We ran r2SCAN+SOC on Y2Ir2Cu in Immm and found that its formation energy is -0.72 eV/atom.

We ran optB86b-vdW on monoclinic MgPb₃Sn₂Te₆ in C2/m (remark: doubtful: it includes the strain energy of another functional's geometry) and found that its formation energy is -0.44 eV/atom.

We ran DFT-LDA on trigonal Ti₂PtAl₃ in P3m1 (remark: doubtful: it includes the strain energy of another functional's geometry) and found that its formation energy is -0.33 eV/atom.

When orthorhombic Ba₅Se₄Te in Immm is calculated with rev-vdW-DF2, the formation energy is -2.07 eV/atom.

When Mg5ZnTeS2Se3 in P1 is calculated with OFR2, the formation energy is -1.20 eV/atom.

When tetragonal TiRh₂Al₃ in P4/mmm is calculated with PET-OMat-S (machine-learned potential), the formation energy is -0.84 eV/atom.

When hexagonal HfTaCS in P-6m2 is calculated with hybrid DFT (HSE06) (remark: doubtful: it includes the strain energy of another functional's geometry), the formation energy is -1.16 eV/atom.

We ran MACE-MPA-0 (machine-learned potential) on rhombohedral AuScO₂ in R-3m and found that its formation energy is -2.32 eV/atom.

We ran hybrid DFT (HSE06) on monoclinic MoTiSiGe₃ in C2 and found that its formation energy is -0.31 eV/atom.

When ZnGeSe3 in R-3 is calculated with DFT (r2SCAN), the formation energy is -0.32 eV/atom.

We ran DFT (r2SCAN) on TiMoSi4 in F222 and found that its formation energy is -0.48 eV/atom.

When trigonal NbSn₃S₈ in P-3m1 is calculated with HSE06+D3(BJ), the formation energy is -0.69 eV/atom.

When tetragonal Y₃Ni₂Ag in P4/mmm is calculated with hybrid DFT (HSE06), the formation energy is -0.36 eV/atom.

We ran RPA@PBEsol on CoCu4In in F-43m (remark: not the ground state; doubtful: it includes the strain energy of another functional's geometry) and found that its formation energy is 0.13 eV/atom.

We ran DFT (r2SCAN) on rhombohedral CsClF₂ in R-3m and found that its formation energy is -1.83 eV/atom.

When TaHfMoP3 in R3 is calculated with hybrid DFT (HSE06) (remark: doubtful: it includes the strain energy of another functional's geometry), the formation energy is -1.04 eV/atom.